Experiment gives bulk CuI (sphalerite, F-43m) a band gap of 2.95 eV (298 K, direct). GLLB-SC gives the γ-copper(I) iodide(110) surface (12.6 Å film) a theoretical band gap E_g of 3.13 eV.
HLE17 gives magnesium on the tungsten site (MgW) in MoPt2-type WPt2 (1 in 9) a density of states within about 0.4 eV of the Fermi energy of 0.591 states/eV per atom.
DFT (r2SCAN) gives a neutral In vacancy in RaIn2P2 (P63/mmc) (30-atom cell) a net spin magnetic moment per cell of 1 μ_B and a highest spin moment of any atom of 0.129 μ_B.
r2SCAN+rVV10 predicts that the Co3Ni2O8(100) surface (No. 12) (8.9 Å film) has a work function Φ of 5.67 eV.
PET-MAD-S 1.6 (machine-learned potential) predicts that bismuth on the phosphorus site (BiP) in chalcopyrite zinc tin phosphide (No. 122) (1 in 16) has a substitution energy of 1.18 eV.
DFT (r2SCAN) gives the Ni5Al3(100) surface (No. 55) (7.4 Å film) a work function Φ of 4.44 eV.
DFT-PBEsol predicts that the RuPt4Pd3(100) surface (No. 139) (9.7 Å film) has a theoretical band gap E_g of 0.00 eV.
DFT (r2SCAN) predicts that Fe substituting for V in A15 V3Au (Pm-3n) (1 in 24) (remark: doubtful) has a substitution energy of -0.20 eV.
HSE06+D3 predicts that W3Se3S2Te (Cm) has an average bond length from S to its 3 closest atoms of 2.397 Å and an average bond length from Se to its 3 closest atoms of 2.518 Å.
DFT (r2SCAN) predicts that Hf substituting for Sr in Sr2CaInN (P4/mmm) (1 in 12) has a length of lattice vector a of 5.258 Å, a c-axis lattice parameter of 4.857 Å, an average nearest-neighbor distance at the 2-coordinate dopant site of 2.113 Å and an atomic volume change ΔΩ/Ω_0 of -2.932 %.
DFT (r2SCAN) predicts that neutral indium on the arsenic site (InAs) (site 1 of 4) in InGa6As7 (No. 119) (28-atom cell) (remark: doubtful) has a net spin magnetic moment per cell of 0.483 μ_B and a highest spin moment of any atom of 0.064 μ_B.
MACE-MPA-0 (machine-learned potential) predicts that Zr2IrPtSi2 (No. 31) has a bulk elastic modulus of 193 GPa.
DFT-PBEsol gives the TiRuRhZn(110) surface (No. 216) (6.4 Å film) a work function Φ of 4.72 eV.
hybrid DFT (HSE06) gives a (110) film of Hf3MoRu2 (about 11 Å thick, with Ir for the outermost Ru) a theoretical band gap E_g of 0.00 eV.
hybrid DFT (HSE06) predicts that tellurium on the iodine site (TeI) (site 1 of 2) in Na2GaI3 (No. 12) (1 in 15) has a length of lattice vector a of 7.925 Å, a length of lattice vector b of 13.89 Å, a c-axis lattice parameter of 4.625 Å, an average nearest-neighbor distance at the 6-coordinate dopant site of 3.096 Å and an atomic volume change ΔΩ/Ω_0 of -2.192 %.
DFT (LDA) gives TaMoReS6 (No. 8) a hole conductivity effective mass (directional harmonic mean) of 0.976 m_e.
vdW-DF3-opt1 predicts that LaYRuPd (No. 216) has a theoretical band gap E_g of 0.00 eV.
DFT-PBEsol predicts that Zr2CoGe (No. 11) has a density of states within about 0.2 eV of the Fermi energy of 0.948 states/eV per atom.
DFT-PBEsol predicts that the (100) surface of CaTiN2 (Pmmn) (3.6 Å film) has a theoretical lowest direct band-gap energy E_dir of 2.244 eV.
MACE-MPA-0 (machine-learned potential) gives the Si4C(110) surface (No. 141) (9.9 Å film) a surface energy per unit area of 1.10 J/m2.
DFT (r2SCAN) predicts that YSbO3 (No. 160) has a theoretical band gap E_g of 3.96 eV.
r2SCAN0 gives Bi substituting for Zn (site 3 of 4) in BeZn4Te5 (R3m) (1 in 16) (remark: doubtful) a theoretical largest spacing between adjacent energy levels near the Fermi level of 0.847 eV and a net spin magnetic moment per cell of 1 μ_B.
DFT (r2SCAN) gives the Cs2Rh2NiS4(110) surface (No. 69) (5.1 Å film) (remark: doubtful) a surface energy per unit area of 0.74 J/m2.
r2SCAN+rVV10 predicts that ZnSnSCl2 (Cmcm) (remark: doubtful: two programs disagree under rev-vdW-DF2) has a length of lattice vector b of 12.88 Å.
SevenNet-l3i5 (machine-learned potential) gives zinc on the gallium site (ZnGa) in CuHg2GaSe4 (No. 82) (1 in 5) a substitution energy of 0.32 eV.
DFT (r2SCAN) gives a neutral As vacancy (3-fold site) in LaAs5 (P21/m) (36-atom cell) a maximum host-atom displacement of 2.007 Å.
r2SCAN+D3(BJ)-ATM gives aluminum on the germanium site (AlGe) (next to 3 Ge and 1 Sn) in Sn7Ge4Si3 (No. 8) (1 in 12) a substitution energy of -0.07 eV.
DFT-PBEsol gives RbCdInCl6 (No. 149) a theoretical lowest direct band-gap energy E_dir of 3.598 eV.
hybrid DFT (HSE06) gives neutral lanthanum on the silver site (LaAg) (16-fold site) in LaAg5 (No. 216) (24-atom cell, La-rich) (remark: doubtful: it includes the strain energy of another functional's geometry) a defect formation enthalpy ΔH_f of 0.73 eV.
HISS+SOC predicts that neutral platinum on the sulfur site (PtS) (next to 3 Nb) in PtNb2S4Se2 (No. 12) (27-atom cell) has a density of states within about 0.4 eV of the Fermi energy of 0.074 states/eV per atom.
DFT (r2SCAN) gives S substituting for C in LuB2C (Pbam) (1 in 8) a substitution energy of 1.99 eV.
DFT (r2SCAN) gives the (010) surface of Mg5Rh6Sn (Cmmm) (19.7 Å film) (remark: doubtful) a density of states within about 0.2 eV of the Fermi energy of 0.458 states/eV per atom.